compound	space group	theory	bulk modulus B [GPa]
MgNi2Pd2Ag4	Immm	EAM (force field)	113